In5N2As3 [R3m, No. 160], under uniaxial strain of +0.8% in the [0001] direction
functional: DFT (r2SCAN)
a-axis lattice constant: 3.977 Å
lattice parameter c: 50.35 Å
density: 5.972 g/cc
mean nearest-neighbour (NN) spacing: 2.364 Å
minimum first-shell coordination distance d_min of In: 2.164 Å
maximum distance from In to its first-shell neighbors: 2.664 Å

Sr2RuSnO6 [I4/m], +1.6% biaxial strain in the (001) plane
functional: DFT (PBEsol)
a-axis lattice constant: 5.676 Å
lattice parameter c: 8.030 Å
density: 6.303 g/cc
mean nearest-neighbour (NN) spacing: 2.115 Å
minimum first-shell coordination distance d_min of Sn: 2.058 Å
maximum distance from Sn to its first-shell neighbors: 2.075 Å

NbO2 [I41/a], -0.75% biaxial strain in the (001) plane
functional: DFT (PBEsol)
a-axis lattice constant: 9.529 Å
lattice parameter c: 6.028 Å
density: 6.063 g/cc
mean nearest-neighbour (NN) spacing: 1.944 Å
minimum first-shell coordination distance d_min of Nb: 1.920 Å
maximum distance from Nb to its first-shell neighbors: 2.159 Å
measured: unstrained NbO2 (tetragonal, I41/a): density = 5.9 g/cm³ (theoretical density)

BaFe2P2I2 [Immm, No. 71], under uniaxial strain of -0.5% in the [100] direction
functional: DFT (PBEsol)
a-axis lattice constant: 5.065 Å
length of lattice vector b: 7.116 Å
lattice parameter c: 10.01 Å
density: 5.201 g/cc
mean nearest-neighbour (NN) spacing: 2.386 Å
minimum first-shell coordination distance d_min of P: 2.091 Å

MoReS4 [P-6m2]
functional: PBE+D3(BJ)
a-axis lattice constant: 3.143 Å
lattice parameter c: 11.93 Å
density: 6.673 g/cc
mean nearest-neighbour (NN) spacing: 2.398 Å

cubic perovskite BaZrO3, under uniaxial strain of +0.5% in the [111] direction
functional: DFT (PBE)
a-axis lattice constant: 4.239 Å
density: 6.027 g/cc
mean nearest-neighbour (NN) spacing: 2.294 Å
minimum first-shell coordination distance d_min of Ba: 2.991 Å
maximum distance from Ba to its first-shell neighbors: 3.004 Å
mean strain normal to the load axis: -0.130 %
measured: unstrained BaZrO3 (cubic perovskite, Pm-3m): a = 4.193 Å, density = 6.24 g/cm³

SiO2 [P1, No. 1]
functional: DFT (PBEsol)
a-axis lattice constant: 4.938 Å
length of lattice vector b: 7.112 Å
lattice parameter c: 7.118 Å
density: 1.927 g/cc
mean nearest-neighbour (NN) spacing: 1.622 Å
minimum first-shell coordination distance d_min of Si: 1.611 Å
measured: density = 2.281 g/cm³ (α-tridymite, triclinic (pseudo-orthorhombic))

Ag2In2Si [Cm]
functional: DFT (PBEsol)
a-axis lattice constant: 9.239 Å
length of lattice vector b: 4.116 Å
lattice parameter c: 6.528 Å
density: 8.044 g/cc
mean nearest-neighbour (NN) spacing: 2.787 Å
lattice angle β of the conventional cell: 128.1 °

Si5C2Ge3 [I-4m2, No. 119], under biaxial strain of +2% in the (001) plane
functional: DFT (PBE)
a-axis lattice constant: 3.642 Å
lattice parameter c: 25.61 Å
density: 3.737 g/cc
mean nearest-neighbour (NN) spacing: 2.178 Å
minimum first-shell coordination distance d_min of Si: 2.068 Å
maximum distance from Si to its first-shell neighbors: 2.340 Å

TaWSe2Te2 [P-6m2, No. 187], under uniaxial strain of -1% in the [1-100] direction
functional: rev-vdW-DF2
a-axis lattice constant: 3.462 Å
lattice parameter c: 13.51 Å
density: 9.155 g/cc
mean nearest-neighbour (NN) spacing: 2.666 Å
minimum first-shell coordination distance d_min of Se: 2.607 Å
maximum distance from Se to its first-shell neighbors: 2.615 Å

Ca2CoAg [P4/mmm, No. 123], under biaxial strain of +2% in the (001) plane
functional: DFT (PBEsol)
a-axis lattice constant: 3.510 Å
lattice parameter c: 7.030 Å
density: 4.735 g/cc
mean nearest-neighbour (NN) spacing: 2.998 Å
minimum first-shell coordination distance d_min of Ag: 3.136 Å
maximum distance from Ag to its first-shell neighbors: 3.515 Å

PdNi2 [P6_3/mmc, No. 194], at 2.5 GPa
functional: DFT (PBEsol)
a-axis lattice constant: 4.113 Å
lattice parameter c: 4.914 Å
density: 10.32 g/cc
mean nearest-neighbour (NN) spacing: 2.402 Å
minimum first-shell coordination distance d_min of Pd: 2.375 Å
maximum distance from Pd to its first-shell neighbors: 2.674 Å

TaNbRu5Co [Immm, No. 71]
functional: DFT (PBE)
a-axis lattice constant: 5.461 Å
length of lattice vector b: 5.464 Å
lattice parameter c: 7.712 Å
density: 12.10 g/cc
mean nearest-neighbour (NN) spacing: 2.729 Å
minimum first-shell coordination distance d_min of Ta: 2.729 Å

PtNiGeSi [P21/m], +1.5% uniaxial strain along [010]
functional: DFT (r2SCAN)
a-axis lattice constant: 5.293 Å
length of lattice vector b: 3.597 Å
lattice parameter c: 6.015 Å
density: 10.28 g/cc
mean nearest-neighbour (NN) spacing: 2.368 Å
minimum first-shell coordination distance d_min of Pt: 2.413 Å

Ni3Ag2CuSn2 [Pmm2, No. 25], under biaxial strain of +2% in the (001) plane
functional: DFT (r2SCAN)
a-axis lattice constant: 4.255 Å
length of lattice vector b: 4.312 Å
lattice parameter c: 6.458 Å
density: 9.708 g/cc
mean nearest-neighbour (NN) spacing: 2.608 Å
minimum first-shell coordination distance d_min of Ag: 2.695 Å

V3W4N7 [P3m1, No. 156], under uniaxial strain of -0.8% in the [0001] direction
functional: DFT (r2SCAN)
a-axis lattice constant: 2.819 Å
lattice parameter c: 19.25 Å
density: 12.36 g/cc
mean nearest-neighbour (NN) spacing: 2.117 Å
minimum first-shell coordination distance d_min of V: 2.071 Å
maximum distance from V to its first-shell neighbors: 2.112 Å